Calculated properties

DD-r2SCANH with spin-orbit coupling gives Cu2CdTiSeS3 [Cm] an excess of the least direct gap over the band gap by DD-r2SCANH of 0.18 eV.
DD-r2SCANH with spin-orbit coupling gives orthorhombic La2TiO5 an excess of the least direct gap over the band gap by DD-r2SCANH of 0.14 eV.
DD-r2SCANH with spin-orbit coupling predicts that wurtz-kesterite Li2ZnSnS4 has an excess of the least direct gap over the band gap by DD-r2SCANH of 0.00 eV.
DD-r2SCANH gives CaSiO3 [P21/c, monoclinic] an excess of the least direct gap over the band gap by DD-r2SCANH of 0.02 eV.
DD-r2SCANH with spin-orbit coupling gives Ra3Bi2O8 [R-3m, rhombohedral] an excess of the least direct gap over the band gap by DD-r2SCANH of 0.00 eV.
DD-r2SCANH with spin-orbit coupling gives Ca2GeO4 [I41/acd, tetragonal] an excess of the least direct gap over the band gap by DD-r2SCANH of 0.22 eV.
DD-r2SCANH with spin-orbit coupling predicts that La3ScO6 [R-3, rhombohedral] has an excess of the least direct gap over the band gap by DD-r2SCANH of 0.01 eV.
DD-r2SCANH with spin-orbit coupling gives Cd2ZnO3 [Imm2] an excess of the least direct gap over the band gap by DD-r2SCANH of 0.00 eV.
DD-r2SCANH with spin-orbit coupling predicts that CaYAlO4 [Cmcm] has an excess of the least direct gap over the band gap by DD-r2SCANH of 0.00 eV.
DD-r2SCANH with spin-orbit coupling gives LaAlGe2O7 [P21/c, monoclinic] an excess of the least direct gap over the band gap by DD-r2SCANH of 0.32 eV.
DD-r2SCANH with spin-orbit coupling gives Ba2Sn3O8 [C2/m, monoclinic] an excess of the least direct gap over the band gap by DD-r2SCANH of 0.54 eV.
DD-r2SCANH with spin-orbit coupling predicts that Mg3Nb6O11 [P-3m1, trigonal] has an excess of the least direct gap over the band gap by DD-r2SCANH of 0.50 eV.